crystal & case & method & remark & result \\
\hline
α-cristobalite SiO$_2$(101) with 4.9 Q³ silanols/nm² & C atom (in C12H14Y; bonded to 3 C and Y; one of 2 alike) of the adsorbed product of the step O-H* + Y(MeCp)3 → O-Y(MeCp)2* + MeCpH, surface coverage 0.61 nm⁻² & HSE06 ΔSCF on r²SCAN+rVV10 geometries & not checked against measurements; the product may have lower forms & core-level C 1s binding-energy shift (relative to C bonded to 3 C and Y in gaseous Y(MeCp)3) -0.26 eV \\
H/Ge(100)-(2×1) (1 ML, one H per dimer atom) & C atom (in C2H6Al; bonded to 3 H and Al; one of 2 alike) of the adsorbed product of the step Ge-H* + AlMe3 → Ge-AlMe2* + CH4, surface coverage 0.78 nm⁻² & PBEsol ΔSCF on r²SCAN+rVV10 geometries & not checked against measurements; the product may have lower forms & C 1s XPS chemical shift vs. gas-phase Al(CH3)3 (its C bonded to 3 H and Al) -0.97 eV \\
cubic diamond (C) & defect pair of a substitutional beryllium atom and hydrogen at an interstitial site, charge -1, atom: C with 1 H at 1.12 Å, 3 C at 1.52 to 1.53 Å and 1 Be at 1.87 Å, 1.1 Å from the defect & r²SCAN ΔSCF & such values missed their lab check; one k-point can split like atoms by about 0.3 eV; it made C-H's shift too negative & C 1s XPS chemical shift relative to the defect-free host -1.34 eV \\
H-terminated Si$_{0.5}$Ge$_{0.5}$(100)-(2×1) (one H per dimer atom) & C atom (in C4H12NSi; bonded to 2 H, N and C; one of 2 alike) of the adsorbed product of the step Si-H* + SiH2(NEt2)2 → Si-SiH2(NEt2)* + HNEt2, surface coverage 0.82 nm⁻² & r²SCAN ΔSCF on r²SCAN+rVV10 geometries & not checked against measurements; one random arrangement of the alloy; the product may have lower forms & ΔE$_B$ C 1s (ref. C bonded to 2 H, N and C in gaseous BDEAS) -0.67 eV; initial-state part of the C 1s shift (relative to C bonded to 2 H, N and C in gaseous SiH2(NEt2)2) 0.47 eV; final-state (screening) part of the C 1s shift (relative to C bonded to 2 H, N and C in gaseous SiH2(NEt2)2) -1.14 eV \\